First-principles data

Sn_4/ML-WS$_2$ (ML = monolayer) (most stable configuration found, no reaction with the surface) was studied in rev-vdW-DF2 (remark: the same calculation in r2SCAN+rVV10 missed its lab check; the program warned about an electronic state; a cluster changed between flat and heaped in this method; the flat form isn't level), where its E$_b$ = (E$_{slab}$ + n E$_{atom}$ − E$_{cluster}$/slab)/n equals 2.51 eV.
a 4-atom Mo cluster on bare Si(100), with buckled dimers (p(2×2)) (lowest form found, unreacted with the surface) was studied in HSE06+D3(BJ)//r2SCAN+rVV10 (remark: the same calculation in r2SCAN+rVV10 missed its lab check; an atom lies within the surface; a much lower form may have been missed; rests on an intact structure that is metastable against reacting with the surface; the flat form isn't level), where its E$_b$ = (E$_{slab}$ + n E$_{atom}$ − E$_{cluster}$/slab)/n equals 4.64 eV and its ΔE of fission into supported clusters of size 2 and 2 equals 0.75 eV.
a cluster of 5 antimony atoms on a silanized, (101)-oriented α-cristobalite SiO$_2$ substrate with 2.4 trimethylsilyloxy and 2.4 OH groups per square nanometre (most stable configuration found, no reaction with the surface) was studied in DFT (PBEsol) (remark: the same calculation in r2SCAN+rVV10 missed its lab check; an atom lies within the surface), where its E$_b$ = (E$_{slab}$ + n E$_{atom}$ − E$_{cluster}$/slab)/n equals 2.48 eV and its ΔE of fission into supported clusters of size 3 and 2 equals 2.61 eV.
Within HSE06+D3(BJ)//r2SCAN+rVV10, Bi_4/4H-SiC(0001) with each topmost Si atom capped by one H (most stable configuration found, no reaction with the surface) (remark: the same calculation in r2SCAN+rVV10 missed its lab check) is found to have an E$_b$ = (E$_{slab}$ + n E$_{atom}$ − E$_{cluster}$/slab)/n of 2.27 eV and a ΔE of fission into supported clusters of size 2 and 2 of 3.42 eV.
Within DFT (PBEsol), a supported 3-atom Nb cluster on adsorbate-free C54-TiSi$_2$(001) (best structure found, including reacted configurations) (remark: the same calculation in r2SCAN+rVV10 missed its lab check; may include a change of the surface itself; it reacts with the surface, and a lower structure may well be missing; the program warned about an electronic state; the thin slab distorts; the surface is metastable, as it has a lower form) is found to have an E$_b$ = (E$_{slab}$ + n E$_{atom}$ − E$_{cluster}$/slab)/n of 7.67 eV.
Within rev-vdW-DF2, a supported Nb_5 cluster on hydroxylated α-Al$_2$O$_3$(0001) at a bridging-OH density of 15.3 nm⁻² (most stable configuration found, no reaction with the surface) (remark: the same calculation in r2SCAN+rVV10 missed its lab check; rests on an intact structure that is metastable against reacting with the surface; the program warned about an electronic state) is found to have an E$_b$ = (E$_{slab}$ + n E$_{atom}$ − E$_{cluster}$/slab)/n of 4.73 eV.
Within HSE06+D3(BJ)//r2SCAN+rVV10, a 4-atom molybdenum nucleus on the clean monoclinic WO$_3$(001) surface (most stable configuration found, no reaction with the surface) (remark: the same calculation in r2SCAN+rVV10 missed its lab check; an atom lies within the surface) is found to have an E$_b$ = (E$_{slab}$ + n E$_{atom}$ − E$_{cluster}$/slab)/n of 3.75 eV and a ΔE of fission into supported clusters of size 2 and 2 of 1.06 eV.
a 4-atom manganese nucleus on the clean InP(110) surface (most stable configuration found, no reaction with the surface) was studied in r2SCAN+rVV10 (remark: this method missed its lab check; an atom lies within the surface; rests on an intact structure that is metastable against reacting with the surface; its magnetic state differs between methods), where its E$_b$ = (E$_{slab}$ + n E$_{atom}$ − E$_{cluster}$/slab)/n equals 2.95 eV.
Within HSE06+D3(BJ)//r2SCAN+rVV10, Bi2 cluster on freestanding monolayer MoS$_2$ with one in 16 top S atoms missing (most stable configuration found, no reaction with the surface) (remark: the same calculation in r2SCAN+rVV10 missed its lab check; the flat form isn't level) is found to have an E$_b$ = (E$_{slab}$ + n E$_{atom}$ − E$_{cluster}$/slab)/n of 2.55 eV.
4-atom Sb cluster on the clean buckled-dimer Ge(100)-p(2×2) surface (most stable configuration found, no reaction with the surface) was studied in HSE06+D3(BJ)//r2SCAN+rVV10 (remark: the same calculation in r2SCAN+rVV10 missed its lab check), where its E$_b$ = (E$_{slab}$ + n E$_{atom}$ − E$_{cluster}$/slab)/n equals 3.37 eV and its ΔE of fission into supported clusters of size 2 and 2 equals 0.16 eV.
Within DFT (PBEsol), Mn_5/ML-MoTe$_2$ (ML = monolayer) (most stable configuration found, no reaction with the surface) (remark: the same calculation in r2SCAN+rVV10 missed its lab check; rests on an intact structure that is metastable against reacting with the surface; a cluster changed between flat and heaped in this method; its magnetic state differs between methods; the flat form isn't level) is found to have an E$_b$ = (E$_{slab}$ + n E$_{atom}$ − E$_{cluster}$/slab)/n of 2.30 eV.